Calculated properties

- Ga₂NP (P3m1), (112̄0) surface, 5.3 Å thick layer: PBE IP 5.40 eV
- TaNbC2 (C2/m): PBEsol mean atomic volume 11.0 Å^3/atom
- tetragonal AgGaS₂, (110) surface, 10.2 Å thick layer: r2SCAN computed energy gap 1.94 eV; vs measured: bulk AgGaS2 (I-42d): band gap = 2.7 eV
- Ba2HfRuO6 (P4/mmm), F substituting for O (next to 2 Ru), 16.7% F: PBEsol (remark: not the ground state; doubtful) near-EF spin polarization -2.17 %, net spin magnetization integrated over the cell 0.324 Bohr magnetons, largest on-site spin moment 0.245 Bohr magnetons